Calculated properties

Crystal	Space group	Theory	Remark	Result
monoclinic barium divanadate (Ba2V2O7)	C2/m	DFT (PBEsol)	-	hole mass (harmonic mean over directions) 2.725 m_e; highest zone-centre vibration of the computed cell 896.2 cm⁻¹
K4H4TeS3	P1	hybrid DFT (HSE06)	-	hole mass (harmonic mean over directions) 1.988 m_e; energy of mixing from KHTe and KHS in the P1 structure 9.901 meV/atom
AgZnAlSe3	Cm	r2SCAN+D3(BJ)	-	hole mass (harmonic mean over directions) 0.913 m_e
trigonal AlSnO3	P-31m	DFT (PBEsol)	-	hole mass (harmonic mean over directions) 0.481 m_e; shear modulus (Hill average) 46.20 GPa; Young's modulus (Hill average) 121.4 GPa; elastic constant C11 235.7 GPa; elastic constant C12 78.17 GPa
tetragonal ScGa2AlN4	P-4m2	rSCAN	-	hole mass (harmonic mean over directions) 0.907 m_e
Sc3Ga2N5	C2/m	DFT (PBEsol)	-	hole mass (harmonic mean over directions) 0.482 m_e; shear modulus (Hill average) 121.0 GPa; Young's modulus (Hill average) 305.5 GPa; Poisson's ratio (Hill average) 0.262; longitudinal speed of sound in a polycrystal 8.297 km/s
monoclinic Y4S4TeSe	C2/m	DFT (r2SCAN)	-	hole mass (harmonic mean over directions) 0.770 m_e; highest zone-centre vibration of the computed cell 321.3 cm⁻¹; energy of mixing from Y2S2Se and Y2S2Te in the Immm structure 11.99 meV/atom
monoclinic InGaAlAs3	Cm	DFT (PBEsol)	-	hole mass (harmonic mean over directions) 0.095 m_e; shear modulus (Hill average) 35.55 GPa; Young's modulus (Hill average) 90.26 GPa; Poisson's ratio (Hill average) 0.270; Vickers hardness (empirical estimate) 5.368 GPa
orthorhombic Bi4S4Br2ICl	Fmm2	SCAN+rVV10	-	hole mass (harmonic mean over directions) 0.515 m_e
Mo4S7Se	Cm	GFN1-xTB (tight binding)	doubtful: it relaxed to a cell whose proportions differ from the given one's by over 8%	hole mass (harmonic mean over directions) 1.214 m_e
orthorhombic BaCaBi2O4I2	Amm2	MS1	-	hole mass (harmonic mean over directions) 1.913 m_e
orthorhombic Y2ScInN4	Cmmm	mBJ	-	hole mass (harmonic mean over directions) 0.492 m_e